Crystal; Symmetry; Case; Functional; Theoretical E_g [eV]
In2AlP2As; P3m1; -0.8% biaxial strain in the (0001) plane; r2SCANh; 1.58
NiPtTa; C2/m, no. 12; pressure: 6 GPa; HSE; 0.00
CMoN₂Ti₄; P6̄m2, no. 187; -; r²SCAN; 0.00
ClSeY; Pmmn, no. 59; -; DFT-LDA; 2.02
C₄H₉NO₄Se; Pc, no. 7; under biaxial strain of +1.6% in the (001) plane; TM; 3.86
Na2AuCoO4; Pm; +2% biaxial strain in the (100) plane; r2SCANh; 3.18
Cu₃NbS₄; I4̄2m, no. 121; -; PBEsol+SOC; 0.30
MgMoN₂; R3̄m, no. 166; in the MgTiN₂ lattice; GGA-PBEsol; 0.00